Calculated properties

ZB gallium arsenide, biaxial ε_∥ = -1.6%, (001) plane / PET-OMat-S (machine-learned potential) / lowest q = 0 optical phonon frequency ν_opt (minus sign if imaginary) 256.9 cm⁻¹
AgNaCl2 [R-3m] / DFT (PBEsol) / lowest q = 0 optical phonon frequency ν_opt (minus sign if imaginary) 86.27 cm⁻¹
ScGaAl2N4 [P-42m] / PET-OMAD-S+D3(BJ) (machine-learned potential) / lowest q = 0 optical phonon frequency ν_opt (minus sign if imaginary) 200.9 cm⁻¹
half-Heusler lithium zinc phosphide / vdW-DF-C09 / lowest q = 0 optical phonon frequency ν_opt (minus sign if imaginary) 236.1 cm⁻¹
CoB [Cmcm], +1.2% uniaxial strain along [100] / PET-OMat-S (machine-learned potential) / lowest q = 0 optical phonon frequency ν_opt (minus sign if imaginary) 179.6 cm⁻¹
Nb2WTiO8 [Pm] / MACE-MPA-0 (machine-learned potential) / lowest q = 0 optical phonon frequency ν_opt (minus sign if imaginary) -54.81 cm⁻¹
Ta2Si [I4/mcm], +1% biaxial strain in the (100) plane / MACE-MPA-0 (machine-learned potential) / lowest q = 0 optical phonon frequency ν_opt (minus sign if imaginary) 86.34 cm⁻¹
niobium disulfide, atomically thin sheet / DFT (PBE) / lowest q = 0 optical phonon frequency ν_opt (minus sign if imaginary) 218.2 cm⁻¹
ScGa2AlN4 [P-42m] / revPBE / lowest q = 0 optical phonon frequency ν_opt (minus sign if imaginary) 179.9 cm⁻¹
TiPdNi2Si8 [Cmmm] / PET-OMat-S (machine-learned potential) / lowest q = 0 optical phonon frequency ν_opt (minus sign if imaginary) -82.28 cm⁻¹
HfSnGe2O8 [Cmm2], +2.25% biaxial strain parallel to (001), zero out-of-plane strain / DFT (PBEsol) / lowest q = 0 optical phonon frequency ν_opt (minus sign if imaginary) 102.0 cm⁻¹ / mean clamped-ion dielectric constant 4.780 / static refractive index n(0) averaged over directions 2.186
B1 lanthanum antimonide, biaxial ε_∥ = -1%, (001) plane / DFT (PBE) / lowest q = 0 optical phonon frequency ν_opt (minus sign if imaginary) 113.6 cm⁻¹
Ta4Al3Ru [Im-3m] / DFT (PBEsol) / lowest q = 0 optical phonon frequency ν_opt (minus sign if imaginary) -104.2 cm⁻¹
CrTi3HfN5 [I4mm] / PET-OMat-S (machine-learned potential) / lowest q = 0 optical phonon frequency ν_opt (minus sign if imaginary) 93.86 cm⁻¹
Al2NP [R3m] / rVV10 / lowest q = 0 optical phonon frequency ν_opt (minus sign if imaginary) 153.9 cm⁻¹
beta-copper(I) chloride / PET-MAD-S 1.6+D3(BJ) (machine-learned potential) / lowest q = 0 optical phonon frequency ν_opt (minus sign if imaginary) 33.52 cm⁻¹
InAl2GaSe6 [R3] / MACE-MPA-0 (machine-learned potential) / lowest q = 0 optical phonon frequency ν_opt (minus sign if imaginary) 56.21 cm⁻¹
rhombohedral BTO, +1.6% biaxial strain parallel to (10-10), zero out-of-plane strain / DFT (PBE) / lowest q = 0 optical phonon frequency ν_opt (minus sign if imaginary) 141.1 cm⁻¹
ZB indium phosphide, [110]–[001] shear strain: +3.6% / r2SCAN meta-GGA / lowest q = 0 optical phonon frequency ν_opt (minus sign if imaginary) 292.0 cm⁻¹
PtNiSi [F-43m] / DFT (PBE) / lowest q = 0 optical phonon frequency ν_opt (minus sign if imaginary) 198.3 cm⁻¹
MgZnO2 [P3m1], +1.5% biaxial strain in the (0001) plane / DFT (PBE) / lowest q = 0 optical phonon frequency ν_opt (minus sign if imaginary) 134.9 cm⁻¹ / mean clamped-ion dielectric constant 3.809
WMoS4 [P-6m2] / PBE+D3(BJ) / lowest q = 0 optical phonon frequency ν_opt (minus sign if imaginary) 32.77 cm⁻¹ / mean clamped-ion dielectric constant 12.17
MoPt [P4/mmm], same cell size and shape as CoPt / r2SCAN meta-GGA / lowest q = 0 optical phonon frequency ν_opt (minus sign if imaginary) 194.0 cm⁻¹
wurtzite cadmium sulphide, biaxial ε_∥ = +3%, (0001) plane / DFT (PBEsol) / lowest q = 0 optical phonon frequency ν_opt (minus sign if imaginary) 44.52 cm⁻¹
wurtzite SiGe [P63mc], +1.6% biaxial strain in the (10-10) plane / DFT (PBEsol) / lowest q = 0 optical phonon frequency ν_opt (minus sign if imaginary) 69.75 cm⁻¹
germanium monosulfide, atomically thin sheet, uniaxial strain of +0.75% parallel to the shortest primitive vector / SevenNet-0 (machine-learned potential) / lowest q = 0 optical phonon frequency ν_opt (minus sign if imaginary) 59.19 cm⁻¹
WTe2, sheet, +1.6% uniaxial strain in its plane, at right angles to a shortest lattice vector, other dimensions held / Stillinger-Weber (force field) / lowest q = 0 optical phonon frequency ν_opt (minus sign if imaginary) 111.2 cm⁻¹
SnMoS4 [P-6m2] / PBE+D3(BJ) / lowest q = 0 optical phonon frequency ν_opt (minus sign if imaginary) 36.88 cm⁻¹
silver aluminium sulfide [P3m1] / r2SCAN meta-GGA / lowest q = 0 optical phonon frequency ν_opt (minus sign if imaginary) 34.42 cm⁻¹ / mean clamped-ion dielectric constant 6.810 / static refractive index n(0) averaged over directions 2.610; vs experimental value: AgAlS2 (chalcopyrite, I-42d): refractive index = 2.3
zirconium titanate [Cmmm], biaxial ε_∥ = -0.8%, (100) plane / DFT (PBEsol) / lowest q = 0 optical phonon frequency ν_opt (minus sign if imaginary) -133.2 cm⁻¹
Sn5Ge5Si2 [Cm] / GFN1-xTB (tight binding) / lowest q = 0 optical phonon frequency ν_opt (minus sign if imaginary) 10.78 cm⁻¹
Zn5HgSTe5 [Cm] / Stillinger-Weber (force field) / lowest q = 0 optical phonon frequency ν_opt (minus sign if imaginary) 44.76 cm⁻¹